DFT results

- (11-20)-oriented 6H-gallium(III) arsenide surface: r2SCAN surface energy γ 0.68 J/m²; vs measured: GaAs (zinc-blende, F-43m): surface energy = 0.86 J/m² ((110) face)
- (203)-oriented NaAgGa2O4 surface (P21): r2SCAN (remark: may be polar) surface energy γ 1.07 J/m²
- (111)-oriented Ca3LaFe8As8 surface (C2/m): r2SCAN surface energy γ 0.73 J/m²
- (001)-oriented copper peroxide surface (Pbca): r2SCAN+U+rVV10 surface energy γ 0.49 J/m²